When Zn2SnO4 (P4122) with Mo on 6.25% of the Zn sites (1.5×10²¹ cm⁻³) (periodic array of neutral dopants, site beside 6 O, at the undoped r2SCAN lattice, no spin-orbit coupling) is calculated with HSE06 on r²SCAN geometries (remark: not checked against measurements), the computed host Eg without dopants is 3.226 eV.
We ran HSE06 on r²SCAN geometries on InSb (F-43m) with O on 3.12% of the Sb sites (4.5×10²⁰ cm⁻³) (periodic array of neutral dopants, at the undoped r2SCAN+rVV10 lattice, no spin-orbit coupling) (remark: not checked against measurements) and found that its computed host Eg without dopants is 0.323 eV.
When orthorhombic Pmc2₁ MgZnO2 with Ga at 1.3×10²¹ cm⁻³ on 6.25% of Zn sites (non-SOC calculation, ordered alloy host at its undoped r2SCAN lattice constants, periodic neutral impurity array) is calculated with TASK on r²SCAN geometries (remark: not checked against measurements), the computed host Eg without dopants is 3.779 eV.
We ran LAK on r²SCAN geometries on β-Ga2O3 (space group C2/m) doped with 1.6×10²¹ cm⁻³ Bi (4.17% substitution on the Ga sublattice) (r2SCAN cell dimensions of the dopant-free crystal, periodic neutral dopants on 6-coordinate sites with O ligands, local point group m, spin-orbit effects excluded) (remark: not checked against measurements) and found that its computed host Eg without dopants is 3.243 eV and its computed doped-supercell band gap (filled to empty bands, sampled k-points) is 2.211 eV.